monoclinic gallia, Mn at the Ga position (Mn(Ga)), Ga_oct site, q = 0, total spin moment 4 μB per defect, 1×10²⁰ defects cm⁻³ by r2SCAN + T-matrix and Boltzmann transport (remark: this method missed its lab check; leaves out scattering by the defect's spin or reorientation) -> mean rate of pure mass-difference scattering of phonons by defects at 1.5 THz 0.019 ns⁻¹, mean rate of pure mass-difference scattering of phonons by defects at 2 THz 0.069 ns⁻¹, mean rate of pure mass-difference scattering of phonons by defects at 3 THz 0.34 ns⁻¹, mean rate of pure mass-difference scattering of phonons by defects at 4 THz 2.7 ns⁻¹, mean rate of pure mass-difference scattering of phonons by defects at 6 THz 5.3 ns⁻¹
α-cristobalite SiO2(101) at a hydroxyl coverage of 4.9 nm⁻² (one OH per silanol Si), reaction Ta-O-H* + GaMe3 → Ta-O-GaMe2* + CH4 (next cycle's ligand exchange; following O-H* + TaCl5 → O-TaCl4* + HCl and then O-TaCl4* + H2O → O-TaCl3(OH)* + HCl and then O-TaCl3(OH)* + H2O → O-TaCl2(OH)2* + HCl and then O-TaCl2(OH)2* + H2O → O-TaCl(OH)3* + HCl and then O-TaCl(OH)3* + H2O → O-Ta(OH)4* + HCl; the grafted Ta is bonded to one O and one OH of the surface), lateral cell size 1.63 nm² by rev-vdW-DF2//r2SCAN+rVV10 (remark: not checked against measurements) -> adsorption energy prior to reaction (negative values indicate binding) -0.86 eV, E(separated products) − E(separated reactants) at the best site found -1.81 eV
cubic ScAl in Pm-3m, vacancy-mediated Be diffusion, on the Sc sublattice, in a pair with one Sc vacancy by r²SCAN -> Bader charge on Be at the saddle point -0.85 e, local magnetic moment on Be in the transition state 0 μB, transition-state relaxation volume -14.6 Å3, d_min(Be-Sc) at the TS 2.58 Å, d_min(Be-Al) at the TS 2.68 Å
Ca adatom on free-standing monolayer 2H-WSe2 by dielectric-dependent range-separated hybrid r2SCAN -> charge state with the lowest formation energy at midgap EF 1 e, most positive thermodynamically stable charge 2 e, minimum stable charge state -1 e
reactant complex for gas-phase abstraction from Al(C2H5)3 by CF3 to give Al(CH3CH)(C2H5)2 and CHF3, in the doublet electronic state by ωB97X-D3(BJ) -> C–H distance (bond broken in the reaction) 1.10 Å, C–H Mayer BO (bond cleaved in the reaction) 0.91, carbon–hydrogen distance for the bond that the reaction forms 3.05 Å, C-H Mayer bond order (bond formed by the reaction) 0.00
4H-SiC in P63mc, Ge on Si's site next to Mg on Si's site, on the hexagonal site of Si and the quasi-cubic site of Si, net spin 2 μB at charge 0 and 1 μB at charge -1 by HSE (remark: the pair isn't bound at some charges; the carrier changes its orbital on the way; such barriers missed their lab check, and real ones can be far lower) -> Eb (Marcus), hole capture, q = -1 0.12 eV
Si-Si bond-breaking attack of OH⁻(aq) on the SiF3-SiH2SiH3 cluster model of silicon, microsolvated by 3 extra waters, 1 mol/L etchant, associative route by r2SCAN-D4/SMD//B3LYP-D4 (remark: this method missed its lab check; in ωB97M-V/SMD it lies below a neighboring minimum, so is no barrier from that side) -> ΔG‡ of TS2 (2 H transfers) measured from the separated reactants at 25 °C 1.3 kJ/mol
wurtzite GaN in P63mc, Sc on Ga's site next to Sn on Ga's site, charge +1 by r²SCAN (remark: such values missed their lab check, which had only other elements) -> mean initial-state Ga 2p binding energy shift of 2 atoms at 2.8 Å from the defect centre, relative to the pristine crystal 0.44 eV, Ga 2p binding energy shift from the defect-free crystal in the initial-state approximation, for one atom 3.6 Å from the defect centre (lower value of 2 site types at this distance) 0.29 eV, initial-state Ga 2p core-level binding energy shift relative to the pristine crystal for an atom 3.6 Å from the defect center (higher value of 2 inequivalent site types at that distance) 0.44 eV, defect-induced change in the 2p binding energy of one gallium atom 4.0 Å from the center of the defect (initial-state model, relative to the perfect crystal) 0.35 eV, mean initial-state Ga 2p binding energy shift of 2 atoms at 4.2 Å from the defect centre, relative to the pristine crystal 0.26 eV, mean initial-state Ga 2p binding energy shift of 2 atoms at 4.6 Å from the defect centre, relative to the pristine crystal 0.26 eV
Al4Sb3As in P-43m, interstitial Zn, an ordered alloy by DD-RSH-CAM (remark: a further charge may be stable; a lower state may be missing; this method missed its lab check) -> lowest thermodynamically stable charge state 0.00 e
zinc-blende gallium(III) arsenide in F-43m, interstitial F (F(i)), defect charge +1, concentration 1e20 cm⁻³, carrier-phonon scattering not included by r2SCAN + T-matrix and Boltzmann transport (remark: this method missed its lab check on dopants that give free carriers; the defect's scattering is probably a little low; rough, as an atom is too loosely held to be harmonic; its structure depends on the supercell's size) -> κL (300 K, boundary MFP 20 nm) 5.74 W/(m·K), κL (300 K, boundary MFP 100 nm) 11.0 W/(m·K), κL (300 K, boundary MFP 1000 nm) 17.6 W/(m·K)
clean Nb(110) single-crystal surface, ordered monolayer of the carboxylic acid C5H10O2 (R-COOH → RCOO* + ½ H2, R = butyl), Γ = 3.72 molecules nm⁻², 2/cell by rev-vdW-DF2 (remark: this kind of calculation missed its lab check; such changes were mostly too negative; a carboxylate has bent over, and binds through its carbon too) -> work function shift relative to the uncoated surface -1.03 eV
monoclinic ZrO2 in P21/c, Mg on Zr's site next to N on O's site, charge +2, spin 1/2, on the O site with 3 Zr at a mean 2.09 Å, about C1 symmetry, nucleus: Zr with 6 O at 2.00 to 2.30 Å and 1 N at 2.63 Å, 2.63 Å from the atom with the most spin by DD-PBE0 on HSE06 geometries (remark: the isotropic part is numerically unsure by about 3 MHz; the isotropic part lacks core polarization) -> ⁹¹Zr Fermi contact term A_iso 12.0 MHz
uncovered (111) face of rhodium, Pt atom (in C8H13Pt; bonded to 7 C) of the adsorbed product of the step Pt(MeCp)Me3 → Pt(MeCp)Me2* + Me*, surface concentration Γ = 1.01 nm⁻² by RPBE ΔSCF on r2SCAN+rVV10 geometries (remark: not checked against measurements; the product may have lower forms; a charge-transfer final state, so the main line may lie higher; about the mean of a spin-split line; less sure for a transition metal in a compound) -> core-level Pt 4f7/2 binding-energy shift (relative to Pt bonded to 8 C in gaseous Pt(MeCp)Me3, after adding the adsorbate-free surface's work function) -2.32 eV
F(ads) on the Ru (10-11) facet, 1.5 F/nm², most stable site by rev-vdW-DF2 -> lowest of the three vibrational frequencies of F (host atoms fixed) 111 1/cm, middle of the three vibrational frequencies of F (host atoms fixed) 138 1/cm, wavenumber ν̃ of the highest of three localised fluorine vibrations in a static lattice 360 1/cm
Y,Cl-codoped t-ZrO2 (P42/nmc) with 6.25% Y on the cation sublattice and 3.12% Cl on the anion sublattice, σ = 0, single SQS configuration, Zr30Y2O62Cl2 by DFT-LDA (remark: not checked against measurements) -> average high-frequency dielectric constant ε∞ 5.52
gaseous WOF4(OMe2), name: (dimethyl ether)tetrafluorooxotungsten by binary-encounter-Bethe (BEB) theory on G0W0 levels//ωB97X-D3(BJ) (remark: not checked against measurements) -> total electron ionization (EI) cross-section maximum 17.4 Å², energy of the electron-impact ionisation cross-section maximum 100 eV